Computed values

formula	space group	functional	remark	result
monoclinic V$_4$W$_4$Mo$_3$	C2/m	r²SCAN	metallic, and in good metals electrons carry most of the heat	ratio of bulk modulus to shear modulus 2.64; longitudinal speed of sound 5.63 km/s; transverse sound velocity 2.82 km/s; v$_m$ 3.17 km/s; Debye temperature T$_D$ 384 K; amorphous limit of the lattice thermal conductivity 1.0 W/mK
Ti2TaO6	C2/m	r2SCAN+U	-	effective mass m$_n$* for electrons 17° away from [10$\bar{1}$] 1.2 m_e; electron effective mass along b 1.6 m_e; effective mass m$_n$* for electrons 23° away from [101] 1.6 m_e